First-principles data

orthorhombic NbTaN2 (100) [Imm2, no. 44], film thickness 5.8 Å
functional: DFT (PBEsol)
work function φ: 4.89 eV

tetragonal SnGeTe2 (110) [P4/mmm, no. 123], film thickness 9.2 Å
functional: DFT (r2SCAN)
remark: doubtful
work function φ: 3.99 eV

Pd [Fm-3m], (001) surface, 11.7 Å film
functional: revPBE
work function φ: 4.94 eV
measured: Pd (Fm-3m): work function = 5.12 eV (given as chemical potential of solid metal)

tetragonal AlPtCo2 (100) [I4/mmm, no. 139], film thickness 5.5 Å
functional: DFT (PBEsol)
work function φ: 4.84 eV

tetragonal MoWSi4 (110) [P4/mmm, no. 123], film thickness 6.8 Å
functional: optB88-vdW
work function φ: 4.40 eV

AgCu2 [P-3m1], (10-10) surface, 9.3 Å film
functional: DFT (PBEsol)
work function φ: 4.60 eV

NiGe, (001) film, about 12 Å thick, with Al for the outermost Ge
functional: DFT (PBE)
work function φ: 4.02 eV

α-zirconium monosilicide (001) [Pnma, no. 62], film thickness 10.6 Å
functional: DFT (PBEsol)
work function φ: 3.94 eV

orthorhombic NiPtRu2 (110) [Pmmm, no. 47], film thickness 6.5 Å
functional: optB86b-vdW
work function φ: 5.36 eV

FeB [Pnma], (001) surface, 5.9 Å film
functional: DFT (PBEsol)
work function φ: 4.83 eV
measured: FeB (Pnma): work function = 3.6 eV

orthorhombic palladium monogermanide (010), film thickness 5.3 Å
functional: DFT (PBEsol)
remark: doubtful
work function φ: 4.52 eV

NbTa, (010)-oriented slab, t_film ≈ 14 Å, surface ∥ parent {110}_cubic, outermost Nb → Ti
functional: PW91
work function φ: 4.55 eV

α-VSr2O4 (001) [I4/mmm, no. 139], film thickness 18.8 Å
functional: hybrid DFT (HSE06)
remark: doubtful: this k-mesh is coarse for a metal
work function φ: 2.20 eV

TiHfSi2, (010)-oriented slab, film thickness ~10 Å, plane indexed on the ordered lattice
functional: DFT (PBEsol)
work function φ: 4.00 eV

V2HfTa2C5 [Immm], (010) surface, 4.4 Å film
functional: DFT (PBE)
work function φ: 3.15 eV

BC8, sheet, middle pair
functional: RPBE
work function φ: 5.29 eV